First-principles data

the reaction Ru(CH3C(CH)CHC(CH2)CH3)(EtCp)* → Ru(EtCp)* + CH3C(CH)CHC(CH2)CH3* on Ru(10-15)
functional: harmonic transition-state theory on r2SCAN+rVV10//rev-vdW-DF2
remark: the same calculation in rev-vdW-DF2 missed its lab check on barriers; no saddle, as the path falls straight to the products
log10 of the forward rate constant in s⁻¹ at 200 °C: 2.0
log10 of the forward rate constant in s⁻¹ at 300 °C: 3.9
log10 of the forward rate constant in s⁻¹ at 400 °C: 5.2
log10 of the reverse rate constant in s⁻¹ at 300 °C, per site at unit coverages: -3.7

H-transfer step from adsorbed CH3CH2CH2 to the Mo(111) surface, CH3CH2CH2* → CH3CHCH2* + H*
functional: harmonic transition-state theory on rev-vdW-DF2
remark: this method missed its lab check on barriers
log10 of the forward rate constant in s⁻¹ at 200 °C: 9.8
log10 of the forward rate constant in s⁻¹ at 300 °C: 10.3
log10 of the forward rate constant in s⁻¹ at 400 °C: 10.7
log10 of the reverse rate constant in s⁻¹ at 300 °C, per site at unit coverages: 6.1

the reaction CHCHCHC* → CHCHC* + CH* on Ir(111)
functional: harmonic transition-state theory on rev-vdW-DF2
remark: this method missed its lab check on barriers
log10 of the forward rate constant in s⁻¹ at 200 °C: 4.4
log10 of the forward rate constant in s⁻¹ at 300 °C: 5.9
log10 of the forward rate constant in s⁻¹ at 400 °C: 7.1
log10 of the reverse rate constant in s⁻¹ at 300 °C, per site at unit coverages: 3.3

dissociation step N2(a) → 2 N(a) over Rh(111) with an adlayer of 7.9 NH per nm², surface cell area 1.01 nm²
functional: harmonic transition-state theory on r2SCAN+rVV10//rev-vdW-DF2
remark: the same calculation in rev-vdW-DF2 missed its lab check on clean surfaces' barriers; the layer rearranges into a higher form than its reference, and a lower one may exist; the slab's lower magnetic state isn't used
log10 of the forward rate constant in s⁻¹ at 200 °C: -25.2
log10 of the forward rate constant in s⁻¹ at 300 °C: -18.7
log10 of the forward rate constant in s⁻¹ at 400 °C: -14.2
log10 of the reverse rate constant in s⁻¹ at 300 °C, per site at unit coverages: -3.7
log₁₀ of the reaction probability per gas-surface collision at 300 °C, without blocking by the layer: -31.0